La3Al2 [Immm]; r2SCAN meta-GGA; shear modulus G 26.7 GPa; modulus of elasticity in tension 67.4 GPa; Poisson ratio 0.26; theoretical density 5.34 g/cm³; bulk modulus 44.6 GPa; universal anisotropy index A^U 0.61
RhVMg [#129]; r2SCAN meta-GGA; shear modulus G 62.1 GPa; modulus of elasticity in tension 154 GPa; Poisson ratio 0.24; theoretical density 6.40 g/cm³; bulk modulus 83.5 GPa; universal anisotropy index A^U 1.9
InMgSc2N [#123]; r2SCAN meta-GGA; shear modulus G 83.2 GPa; modulus of elasticity in tension 197 GPa; Poisson ratio 0.18; theoretical density 4.69 g/cm³; bulk modulus 102 GPa; universal anisotropy index A^U 0.19
CuNiSrBa [#160]; r2SCAN+rVV10; shear modulus G 9.1 GPa; modulus of elasticity in tension 24.3 GPa; Poisson ratio 0.33; theoretical density 4.60 g/cm³; bulk modulus 22.5 GPa; universal anisotropy index A^U 4.3
In3Te2Se2 [C2/m]; r2SCAN+rVV10; shear modulus G 24.3 GPa; modulus of elasticity in tension 62.0 GPa; Poisson ratio 0.27; theoretical density 6.47 g/cm³; bulk modulus 45.7 GPa; universal anisotropy index A^U 0.45
Heusler MnRu2Sb; r2SCAN meta-GGA; shear modulus G 107 GPa; modulus of elasticity in tension 274 GPa; Poisson ratio 0.28; theoretical density 10.5 g/cm³; bulk modulus 211 GPa; universal anisotropy index A^U 0.13
LaIr2Zn5 [Immm]; r2SCAN meta-GGA; shear modulus G 31.0 GPa; modulus of elasticity in tension 81.8 GPa; Poisson ratio 0.32; theoretical density 9.85 g/cm³; bulk modulus 76.1 GPa; universal anisotropy index A^U 0.74
Pt2PdSc4 [#166]; r2SCAN meta-GGA; shear modulus G 45.0 GPa; modulus of elasticity in tension 120 GPa; Poisson ratio 0.33; theoretical density 8.21 g/cm³; bulk modulus 117 GPa; universal anisotropy index A^U 0.24